| Crystal | Symmetry | Theory | Real dielectric function ε_1(633 nm) | Imaginary relative permittivity (2nk) at 633 nm |
|---|---|---|---|---|
| Ti2GaGe | P21/m | DFT (r2SCAN) | 3.4 | 18 |
| MgTiRhZn | F-43m | DFT (r2SCAN) | -0.29 | 20 |
| RhIrCuSi | F-43m | DFT (r2SCAN) | -0.64 | 21 |
| D023 Pd3In | - | DFT (r2SCAN) | -13 | 22 |